{"formula": "AgBaCuF6", "sg": "P312, No. 149", "xc": "r2SCAN meta-GGA", "remark": "has imaginary modes", "most negative vibrational frequency of the lattice [cm^-1]": -39, "maximum phonon wavenumber [cm^-1]": 489, "zone-center wavenumber νLO of the highest longitudinal mode [cm^-1]": 489}
{"formula": "Br2CuO2Sr2", "sg": "I4/mmm, No. 139", "xc": "r²SCAN+rVV10", "shortest Cu–O bond length [Å]": 1.99, "shortest Sr–O bond length [Å]": 2.59, "shortest Cu–Br bond length [Å]": 3.06}
{"formula": "Bi2MnO6Y", "sg": "P1, No. 1", "xc": "r²SCAN+U and HSE06", "ion-clamped dielectric constant": 5.04, "lattice contribution to the static dielectric constant": 24.6, "n": 2.24, "birefringence": 0.209, "sub-gap reflectivity R": 0.147, "electronic polarizability [Å³ per formula unit]": 19.9}
{"formula": "CuGeNd3S7", "sg": "P6_3, No. 173", "case": "at 600 K", "xc": "r2SCAN meta-GGA", "frequency at which the normalised accumulated lattice thermal conductivity for 100 nm crystallites reaches 50% [cm^-1]": 43, "frequency at which the normalised accumulated lattice thermal conductivity for 100 nm crystallites reaches 90% [cm^-1]": 95}